First-principles data

PBE0-D3(BJ)/SMD//B3LYP-D4 with no outer waters and a literature proton hydration energy run on aqueous half-reaction [VF(H2O)5]²⁺ + e⁻ ⇌ [VF(H2O)5]⁺ (remark: the same calculation in ωB97M-V/SMD missed its lab check; the method's mean absolute error on like measurements is 0.38 V) finished: standard reduction potential vs SHE = -0.19 V
scalar-relativistic r2SCAN run on an isolated pair of neutral Ni and Te atoms, lowest electronic state found, spin-unrestricted finished: expectation value of S² (1.3 Å apart) = 2.01, expectation value of S² (1.4 Å apart) = 2.01, expectation value of S² (1.5 Å apart) = 2.01, expectation value of S² (1.6 Å apart) = 2.01, expectation value of S² (1.8 Å apart) = 2.01, expectation value of S² (2 Å apart) = 2.02